DFT results

Task: estimate the SevenNet-0 (machine-learned potential) result for trigonal CsRb3K2As2 in No. 156 (-2% uniaxial strain along [0001]).
Answer: lowest optical phonon frequency at Γ (imaginary shown as negative) 37.08 cm-1

Task: estimate the DFT (PBEsol) result for tetragonal Y4In2O in No. 139.
Answer: lowest optical phonon frequency at Γ (imaginary shown as negative) 73.33 cm-1

Task: estimate the HSE06 hybrid DFT result for C40 niobium digermanide.
Answer: lowest optical phonon frequency at Γ (imaginary shown as negative) 99.58 cm-1

Task: estimate the PET-OMat-S (machine-learned potential) result for cubic TiMo2Ru in No. 216 (at 9 GPa).
Answer: lowest optical phonon frequency at Γ (imaginary shown as negative) 198.1 cm-1

Q: What does PET-OMAD-S (machine-learned potential) give for NaCaCdAs in F-43m?
A: The lowest optical phonon frequency at Γ (imaginary shown as negative) is 72.81 cm-1.

Task: estimate the DFT (PBEsol) result for rhombohedral CoFeO3 in No. 161.
Answer: lowest optical phonon frequency at Γ (imaginary shown as negative) 204.8 cm-1

Q: What does HSE06 hybrid DFT give for triclinic Cs2SeSO5 in No. 1?
A: The lowest optical phonon frequency at Γ (imaginary shown as negative) is 36.96 cm-1.

Q: What does DFT (PBEsol) give for trigonal InGa3P3Sb in No. 156 (+1.6% biaxial strain in the (11-20) plane)?
A: The lowest optical phonon frequency at Γ (imaginary shown as negative) is 42.27 cm-1.

Q: What does DFT (PBEsol) give for tetragonal Ag4TiTe4 in No. 121?
A: The lowest optical phonon frequency at Γ (imaginary shown as negative) is 34.63 cm-1.

Task: estimate the r2SCAN meta-GGA result for K4HClBr2 in P2/m (+0.75% biaxial strain in the (001) plane).
Answer: lowest optical phonon frequency at Γ (imaginary shown as negative) 47.13 cm-1, mean clamped-ion dielectric constant 2.423 and static refractive index n(0) averaged over directions 1.557

Q: What does r2SCAN meta-GGA give for trigonal LaZrCo2Si2 in No. 164 (-3% biaxial strain in the (0001) plane, other dimensions held)?
A: The lowest optical phonon frequency at Γ (imaginary shown as negative) is 72.55 cm-1.

Task: estimate the HISS result for triclinic Mg2PbGePAs3 in No. 1.
Answer: lowest optical phonon frequency at Γ (imaginary shown as negative) 69.51 cm-1

Task: estimate the DFT (PBEsol) result for monoclinic MgBeCd4Se2Te4 in No. 5.
Answer: lowest optical phonon frequency at Γ (imaginary shown as negative) 34.32 cm-1

Q: What does PET-OMAD-S (machine-learned potential) give for tetragonal TaZnGa2 in No. 123?
A: The lowest optical phonon frequency at Γ (imaginary shown as negative) is 104.7 cm-1.

Q: What does optB88-vdW give for hexagonal RuSn in No. 194?
A: The lowest optical phonon frequency at Γ (imaginary shown as negative) is 108.0 cm-1.

Q: What does r2SCAN meta-GGA give for orthorhombic Mg2CdZnS4 in No. 38?
A: The lowest optical phonon frequency at Γ (imaginary shown as negative) is 51.17 cm-1, the isotropic average of the lattice thermal conductivity tensor at 300 K is 9.479 W/(m K) and the isotopically pure lattice thermal conductivity κ_pure at 300 K, averaged over x, y and z is 9.810 W/(m K).